formula	symmetry	system	functional	remark	result
ZrCuSiP (100)	P4/nmm	5.3 Å slab	WC	-	calculated E_g 0.00 eV
Ru4Rh2CoNiAl8	Cmmm	-	PET-OMat-S (machine-learned potential)	-	bulk elastic modulus 183 GPa
GaAlNAs (11-20)	P3m1	3.6 Å slab	r²SCAN	-	E_vac − E_CBM 3.12 eV
ordered Sn0.125Si0.875	Pm	neutral vacant Si site (VSi) (site 6 of 14), 32-atom supercell, Sn-rich conditions	GGA-PBE	-	E_form 1.91 eV
HfZrTiGeO8	I-4	-	MACE-MPA-0 (machine-learned potential)	-	bulk elastic modulus 198 GPa
tantalum digermanide	P3_212	Al replacing Ge (AlGe), sublattice concentration 1/18	optB88-vdW	doubtful: it includes the strain energy of another functional's geometry	energy of substitution -0.53 eV
TiMo3N2	Imm2	(010) surface, 6.3 Å film	PET-MAD-S 1.6 (machine-learned potential)	-	surface formation energy 2.05 J m-2
yttrium chloride	C2/m	2D form, number of layers: 1	DFT-LDA	-	ionization energy 8.59 eV
In4AlP4As	Cm	-	GGA-PBEsol	-	a-axis lattice constant 7.147 Å; lattice parameter b 4.127 Å; unit-cell parameter c 17.04 Å
LiOH	P4/nmm	sheet, 1 layer	r2SCAN+D4	-	E_vac − E_CBM 0.71 eV
ordered Cd0.5Hg0.5S (11-20)	R3m	4.1 Å slab	PET-MAD-S 1.6 (machine-learned potential)	-	surface formation energy 0.29 J m-2
paratellurite (tellurium dioxide)	-	neutral O interstitial (O_i), 24-atom simulation cell	GGA-PBE	-	greatest distance moved by any host atom 0.331 Å
L10 MnGa (110)	-	3.8 Å slab	GGA-PBEsol	-	vacuum work function 4.27 eV
PbMnI4	R-3m	-	DFT-LDA	-	highest spin moment of any atom 4.766 μ_B
Hf2TiCN2	P-3m1	Sn replacing Ti (SnTi), sublattice concentration 1/4	GGA-PBE	-	a-axis lattice constant 3.220 Å; unit-cell parameter c 7.779 Å; avg. dopant–NN distance (6 neighbors) 2.251 Å; volumetric strain based on volume per atom 2.901 %
ordered Sn0.5Ge0.25Si0.25O2	Imm2	-	GGA-PBEsol	-	a-axis lattice constant 6.437 Å; lattice parameter b 6.470 Å; unit-cell parameter c 5.999 Å